First-principles data

WC gives Al (Pm-3n) a DOS near EF (about ±0.2 eV) of 0.395 states/eV per atom.
HSEsol gives In5 Mg1 Zr4 (P4/mmm) a DOS near EF (about ±0.2 eV) of 0.438 states/eV per atom.